First-principles data

compound & space group & system & functional & remark & result \\
\hline
polar orthorhombic hafnium dioxide & Pca2$_1$, no. 29 & oxygen monovacancy next to titanium substituting for hafnium, charge +1, spin 1/2, on the O site with 4 Hf at a mean 2.18 Å, about C1 symmetry & PBEsol on HSE06 geometries & the electron may be partly the host's own & total spin population on the Hf atoms 0.10 electrons; total spin population on the O atoms 0.17 electrons; total spin population on the Ti atoms 0.73 electrons \\
ordered Hf$_{0.5}$Zr$_{0.5}$O$_2$ & Pc, no. 7 & nitrogen substituting for oxygen next to lanthanum substituting for zirconium, polar orthorhombic phase, Hf and Zr in alternate (001) planes, charge +1, spin 1/2, on the O site with 2 Hf and 2 Zr at a mean 2.19 Å, about C1 symmetry & DD-PBE0 on HSE06 geometries & - & total spin population on the Hf atoms 0.00 electrons; total spin population on the La atoms 0.00 electrons; total spin population on the N atoms 0.66 electrons; total spin population on the O atoms 0.34 electrons; total spin population on the Zr atoms 0.00 electrons \\
m-zirconium oxide & - & nitrogen substituting for oxygen next to hafnium substituting for zirconium, charge 0, spin 1/2, on the O site with 3 Zr at a mean 2.09 Å, about C1 symmetry & HSE06 & this charge is never the stable one & total spin population on the Hf atoms 0.00 electrons; total spin population on the N atoms 0.85 electrons; total spin population on the O atoms 0.15 electrons; total spin population on the Zr atoms 0.00 electrons \\
bixbyite indium sesquioxide & Ia$\bar{3}$, no. 206 & oxygen interstitial next to hafnium substituting for indium, charge 0, spin 1/2, on the In site with 6 O at a mean 2.19 Å, about C1 symmetry & r2SCAN on HSE06 geometries & this charge is never the stable one & total spin population on the Hf atoms -0.02 electrons; total spin population on the In atoms -0.01 electrons; total spin population on the O atoms 1.02 electrons \\
beta-Si3N4 & P63/m & Hf on Si's site next to P on Si's site, charge 0, spin 1/2, about C1 symmetry & HSE06 & this charge is never the stable one & total spin population on the Hf atoms 0.38 electrons; total spin population on the N atoms 0.30 electrons; total spin population on the P atoms 0.02 electrons; total spin population on the Si atoms 0.30 electrons \\